Computed values

r2SCAN+rVV10 gives Y₂KS₃ (#164) an enthalpy of formation of -2.23 eV atom⁻¹.

r2SCAN predicts that boron disulfide (#8) has a crystallographic density Dx of 1.82 g/cm³, an E_hull (compound itself excluded from the hull) of 28 meV/atom and a cohesive energy per atom of 4.46 eV atom⁻¹. When BS2 (phase not stated) is measured, the density is 1.55 g/cm³ (298 K).

HSE06 gives AuLiTe (#63) an εs of 10.5.

r2SCAN+rVV10 predicts that Sr3Hg6Cd5Te2 (R-3m) has a crystallographic density Dx of 8.71 g/cm³ and an E_hull (compound itself excluded from the hull) of 34 meV/atom.

r2SCAN+rVV10 predicts that RaSrAs2 (P-6m2) has a net magnetic moment μ of 0.00 Bohr magnetons per atom.

r2SCAN predicts that lanthanum dioxymonocyanamide (#42) has a crystallographic density Dx of 5.32 g/cm³, an E_hull (compound itself excluded from the hull) of 62 meV/atom and a cohesive energy per atom of 6.66 eV atom⁻¹.

r2SCAN+rVV10 predicts that Cs2NiAs2 (Cmcm) has an E_hull (compound itself excluded from the hull) of -30 meV/atom.

r2SCAN predicts that Sr₄Ra (#87) has an enthalpy of formation of 0.03 eV atom⁻¹.